DFT results

compound & space group & system & functional & result \\
\hline
α-Al₂O₃ & R3̄c, rhombohedral & defect pair of a substitutional Ga impurity at the Al site and a substitutional La impurity at the Al site, charge +1, spin 1/2, about C1 symmetry, nucleus: Al with 6 O at 1.83 to 1.95 Å, 1.92 Å from the atom with the most spin & HSE06 hybrid DFT & e²qQ/h of ²⁷Al 3.21 MHz; ηQ 0.81; net spin within the atom's Voronoi cell 0.001 electrons; s contribution to the site's PAW-sphere spin magnetisation -0.001 electrons; integrated d spin density inside the atomic PAW sphere 0.002 electrons \\
AlN & - & defect pair of a substitutional Sc impurity at the Al site and the N self-interstitial, charge +1, spin 1, about Cs symmetry, nucleus: Al with 4 N at 1.86 to 1.94 Å, 4.41 Å from the atom with the most spin & DD-PBE0 on HSE06 geometries & e²qQ/h of ²⁷Al -4.46 MHz; net spin within the atom's Voronoi cell 0.003 electrons \\
ordered Hf₀.₅Zr₀.₅O₂ & Pc, monoclinic & defect pair of a substitutional Al impurity at the Zr site and a substitutional W impurity at the Hf site, polar orthorhombic phase, Hf and Zr in alternate (001) planes, charge +2, spin 1/2, about C1 symmetry, nucleus: Al with 6 O at 1.92 to 1.99 Å, part of the defect, 1.93 Å from the atom with the most spin & PBEsol on HSE06 geometries & e²qQ/h of ²⁷Al 3.40 MHz; net spin within the atom's Voronoi cell -0.007 electrons \\